[PET-OMat-S (machine-learned potential)] monoclinic PtSnZr2S8 in C2/m: energy per atom referenced to the C2/m-ordered phase with 67% unlike pairs = 0.760 meV atom⁻¹